Simulation summary

a free-standing (0001) film of 2 cation layers cut from wurtzite (P63mc) GaN, 2×2 cell, with 3 × (F⁻ added on the positive face and H⁺ added on the negative face) per 35 Å² cell
functional: r2SCAN+rVV10
remark: not checked against measurements
effective coordination number (ECoN) of cation layer 1 from the positive polar face: 4.3
effective coordination number (ECoN) of cation layer 2 from the positive polar face: 3.9

gaseous Rh(NMe2)2⁻, singlet, anion of: bis(dimethylamido)rhodium
functional: ωB97X-D3(BJ)
remark: a ground state's spin is unsure
Hirshfeld atomic charge of Rh: -0.07 e
Hirshfeld charge on each NMe2 ligand: -0.47 e

cobalt monosilicide (No. 198), random distribution of silicon vacancies, starting from ferromagnetic order, with defects on 6% of silicon positions, or 3.1 out of 100 sites in the crystal
functional: GGA-PBEsol
Fermi-level DOS per atom: 0.69 states/(eV atom)

the aqueous cleavage of the Si-Sn bond of SiF3-SnH3 (a cluster model of SiGeSn) by F⁻, 3 further explicit waters, etchant at 1 mol/L, associative path
functional: DLPNO-CCSD(T)/CBS//B3LYP-D4 plus ωB97M-V/SMD solvation
remark: this method missed its lab check
ΔG of the first intermediate (adduct) vs. separated reactants at 25 °C: -18.3 kJ/mol
Gibbs free energy change ΔG on going from the separated reactants to the second TS (Si–O bond formation) at 25 °C: 1.2 kJ/mol
relative Gibbs energy of the adduct INT2 (25 °C, separated reactants as zero): -8.2 kJ/mol
ΔG‡ for Si-Sn bond cleavage via TS3 measured from the separated reactants at 25 °C: -0.8 kJ/mol
ΔG(INT3) vs. separated reactants (bond broken, new group on the center, 25 °C): -20.2 kJ/mol
Gibbs free energy of the fourth transition state (2 H transfers) relative to the separated reactants at 25 °C: -8.7 kJ/mol

InGaZnO4 with an amorphous structure, In atom (bonded to 6 O at 2.09 to 2.51 Å), no defects, quench #8
functional: r²SCAN
remark: such values missed their lab check, which had only other elements; a learned potential made the glass
¹¹⁵In quadrupolar coupling constant C_Q: -269 MHz
quadrupolar asymmetry parameter η_Q: 0.78

pristine rhodium (111) substrate, C atom (bonded to H, 2 C and Mg; one of 5 alike) of intact adsorbed MgCp2, at a coverage of 1.01/nm²
functional: r2SCAN+rVV10
remark: partly dissociated, with a bond stretched by over 18%; at best metastable, as a reacted form is lower
C–H bond length: 1.08 angstrom
minimum C–C bond length: 1.39 angstrom
maximum bond distance r_max(C–C): 1.44 angstrom
C–Mg bond length: 2.38 angstrom
z coordinate relative to the highest non-hydrogen atom of the slab without adsorbate: 4.2 angstrom

bare NiSi(010), in the setting Pnma, whose b is the shortest axis, surface Ni atom (bonded to 4 Si, and to Cl of the adsorbate; 0.1 Å above the adsorbate-free surface's top heavy atom) beside reacted BCl3 (split into BCl2 (on Ni and Si) and Cl (on Si)), coverage 0.89 per nm²
functional: RPBE ΔSCF on r2SCAN+rVV10 geometries
remark: its lab check passed, but had no case like this; the thin slab distorts; the surface is metastable, as it has a lower form; its calibration, in a metal, may not carry over; other products may be lower
Ni 2p3/2 XPS peak position on a Fermi-referenced binding-energy scale calibrated with one measured line: 852.72 eV

cubic yttrium oxide (No. 206), Cl atom occupying an O lattice site (Cl_O), net charge +1 e
functional: r²SCAN
remark: such values missed their lab check
initial-state O 1s core-level binding-energy shift relative to the perfect crystal (single atom 2.9 Å from the defect center, lower value of the 2 inequivalent sites at that distance): 0.21 eV
O 1s BE(defective) − BE(pristine), initial state only, single atom, higher-valued of 2 kinds of site at 2.9 Å from the defect centre: 0.29 eV
average change in oxygen 1s binding energy from its perfect-crystal value for 2 atoms 3.1 Å from the defect center (initial-state approximation): 0.36 eV
initial-state O 1s core-level binding-energy shift relative to the perfect crystal (single atom 3.2 Å from the defect center, lower value of the 2 inequivalent sites at that distance): 0.26 eV
O 1s BE(defective) − BE(pristine), initial state only, single atom, higher-valued of 2 kinds of site at 3.2 Å from the defect centre: 0.38 eV
ΔE_B(O 1s) w.r.t. perfect bulk (initial-state approx., 1 atom, 3.3 Å from defect center): 0.25 eV

heavily phosphorus-doped Si3Ge (P-4m2, doping concentration 7.5 × 10²⁰ cm⁻³, 6.25% of the Ge sublattice), periodically doped ordered alloy, neutral impurities, r2SCAN cell parameters from before doping, excluding SOC
functional: HSE06 on r2SCAN geometries
remark: not checked against measurements
root-mean-square matrix element for electron scattering by dopants, multiplied by the cell volume, at wavevector transfer 0.57 Å⁻¹ and 0.21 eV from the band edge: 7 eV Å³

WSe2/MoSe2/WSe2 trilayer with AbA BaB AbA stacking, stacking listed bottom to top, anions in uppercase, layers strained to a common in-plane lattice constant
functional: r2SCAN+rVV10
remark: not checked against measurements
interlayer electron transfer from layer 1 up to layer 2: 0.94 ×10¹² cm⁻²
interlayer electron transfer from layer 2 up to layer 3: -0.94 ×10¹² cm⁻²

fcc copper (100) surface with one adsorbed silicon atom per cell, cell cross-section parallel to the surface: 102 Å²
functional: LAK + Boltzmann transport
remark: the same calculation in r2SCAN missed its lab check
degree of diffuse electron scattering, 1 - p (0 when purely specular): 0.532
resistivity size-effect coefficient per surface, Δρ × t, thick-film limit: 6.07 μΩ cm nm
diffuse scattering cross section per defect: 53.7 Å²
Δ(ρd) at 1 defect/nm², relative to the clean surface: 6.13 μΩ cm nm

bismuth solute at the Σ7 CSL symmetric tilt boundary (321)[-111] in fcc gold, Γ = 1/0.95 atoms/nm²
functional: GGA-PBEsol
remark: the same calculation in r2SCAN missed its lab check
segregation energy at the most stable site, relative to a substitutional site in bulk Au (negative = favorable segregation): -0.69 eV

molybdenum disilicide (No. 139), (102) surface, outer planes as cut: Si/Si/Mo/Si at depths of 0.0/0.4/0.8/1.2 Å, axes: 3.2 × 3.2 × 7.9 Å
functional: RPBE//rev-vdW-DF2
remark: not checked against measurements
E_vac − E_F: 4.9 eV
lab value: MoSi2 (I4/mmm): work function = 4.5 eV

4H-silicon carbide, vacancy–Ti complex (v_C–Ti_Si), hk configuration, C(h) and Si(k) sites, total magnetic moment 1 μ_B for q = +1 and 0 μ_B for q = 0
functional: r²SCAN
remark: the spin is unsure; a lower electronic state was found; such barriers missed their lab check, and real ones can be far lower
Marcus barrier for electron capture in charge state +1: 0.84 eV
classical barrier for hole capture at charge state 0 (configuration-coordinate diagram): 0.23 eV
Marcus barrier height for hole trapping at the defect with charge 0: 0.21 eV

a-SiO2 (4.1 OH/nm²), reaction O-H* + Hf(OtBu)4 → O-Hf(OtBu)3* + tBuOH (Hf(OtBu)4 = tetrakis(tert-butoxo)hafnium) at a full inhibitor layer of butylphosphonic acid (bound by BuPO3H2 + OH* → PC4H10O3* + H2O; 3.4 per nm²), less one molecule per cell,, 1.45 nm² supercell, gas pressure 10 Pa
functional: transition-state theory on optB88-vdW//r2SCAN+rVV10
remark: not checked against measurements; from a constrained structure, not a true saddle; one patch of a glass that a learned potential made; the separated products may be too high; the slab has a lower form; with estimated vibrations
log10 of the net turnover frequency in s⁻¹ at 150 °C, neglecting competing reactions: -12.5
log10 of the net turnover frequency in s⁻¹ at 250 °C, neglecting competing reactions: -11.7
log10 of the net turnover frequency in s⁻¹ at 350 °C, neglecting competing reactions: -11.1

gaseous ReOCl3⁺, doublet, cation of: trichlorooxorhenium
functional: ωB97X-D3(BJ)
Hirshfeld atomic charge of Re: 0.77 e
Hirshfeld atomic charge of O: -0.11 e
Hirshfeld q_min(Cl): 0.10 e
highest Hirshfeld charge on any Cl atom: 0.12 e
Hirshfeld atomic spin population of rhenium: 0.65
Hirshfeld atomic spin population of oxygen: 0.01

rutile-phase TiO2 containing 1 Al and 1 V in place of Ti atoms per 16 formula units, space group Cm, lowest-energy configuration sampled, fully relaxed at zero pressure, a ≤ b in the parent rutile frame
functional: PBEsol on r2SCAN+rVV10 geometries
remark: this method missed its lab check
high-frequency dielectric constant along a: 7.04
high-frequency dielectric constant along b: 7.04
high-frequency relative permittivity parallel to the c axis: 8.26

Ti(cyclo[CCHCHCHCHCH]) adsorbed on Al-terminated γ-TiAl(110)
functional: rev-vdW-DF2
minimum Ti-Ti bond length between adsorbate and surface: 2.63 angstrom
shortest Ti-Al distance (adsorbate Ti, surface Al): 2.73 angstrom
shortest C-Al distance (adsorbate C, surface Al): 2.01 angstrom
maximum Ti-C bond length within the adsorbate: 2.40 angstrom
maximum C-C bond length within the adsorbate: 1.46 angstrom

bare W(110) vs. amorphous Si3N4 (4.3 nm⁻² NH2, 4.3 nm⁻² NH), initial uptake of tetrakis(dimethylamido)hafnium after the inhibitor CF3COOH (100 Pa; a layer with a one-molecule gap in each cell wherever it stays), under 10 Pa of precursor
functional: transition-state theory on optB88-vdW//r2SCAN+rVV10 (no better than guessing on published processes)
remark: r2SCAN+rVV10 missed its lab check on sticking probabilities; first steps on ideal surfaces, not a film's selectivity; one patch of a glass that a learned potential made; the slab has a lower form; this approach missed its lab check on selectivity; uptake on Si3N4 is rough; uptake on W(110) is rough
log10 of the ratio of the uptake rate on W(110) to that on Si3N4 at 150 °C: 6.9
log10 of the ratio of the uptake rate on W(110) to that on Si3N4 at 250 °C: 7.5
log10 of the ratio of the uptake rate on W(110) to that on Si3N4 at 350 °C: 7.8

niobium (No. 229), under (001)[100] shear, all other stress components relaxed
functional: r²SCAN
remark: the structure may change to another form before the highest stress
strain along the plane normal under 4.4% shear: -0.1 %
strain along the plane normal under 5.2% shear: -0.2 %
strain along the plane normal under 6.1% shear: -0.3 %
strain along the plane normal under 7% shear: -0.3 %
strain along the plane normal under 10.5% shear: -0.3 %
strain along the plane normal under 14% shear: -0.2 %

zinc-blende GeSi, Na interstitial defect (Na_i), ordered host, defect in charge state +1, excluding free-carrier scattering
functional: PBEsol (partly with r2SCAN force constants) + T-matrix and Boltzmann transport
remark: the same calculation in r2SCAN missed its lab check on dopants that give free carriers; the real, disordered material conducts heat much less well
lattice thermal conductivity κ_L (300 K, 1e17 defects/cm³): 109 W m⁻¹ K⁻¹
lattice component of the thermal conductivity at 300 K with 1 × 10¹⁸ defects per cm³: 108 W m⁻¹ K⁻¹
lattice heat conductivity for 1 × 10¹⁹ defects per cubic centimeter at 300 K: 102 W m⁻¹ K⁻¹
lattice thermal conductivity at 300 K for a defect concentration of 1 × 10²⁰ cm⁻³: 74.3 W m⁻¹ K⁻¹
lattice thermal conductivity at 300 K for a defect concentration of 1 × 10²¹ cm⁻³: 35.7 W m⁻¹ K⁻¹

the reaction H2* → 2 H* on Al/Sc-terminated Al3Sc(111)
functional: rev-vdW-DF2
remark: DFT didn't follow the whole path
hydrogen–hydrogen distance in the transition structure (bond being broken): 1.01 angstrom
magnitude of the imaginary frequency at the transition state in the rigid-slab approximation: 865 cm-1
Bader charge on the adsorbate in the transition state (net): -0.62 e
ZPE(TS) − ZPE(reactant state): -0.09 eV

homogeneous gas reaction in which Co(CH2CHCH2)(CO)2 oxidatively adds Si2H6 to afford Co(CH2CHCH2)(SiH3)2(CO)2
functional: ωB97X-D3(BJ)
q_Hirshfeld(Co) in the first reactant: -0.01 e
d(Si–Si) of the reacting bond in the second reactant: 2.33 angstrom
Si-Si Mayer bond order (reacting bond, second reactant): 0.95
q(Si) (Hirshfeld, reacting atom of reactant 2): 0.2 e

the intermediate in the aqueous oxidation of the Si-Ge bond of Si(OSiH3)3-GeH3 (a cluster model of SiGe under its native oxide) by H2O2, 3 further explicit waters, etchant at 1 mol/L, multistep oxidation; at this point: adduct
functional: B3LYP-D4/C-PCM
Si–Ge_LG distance (LG: leaving group): 2.446 angstrom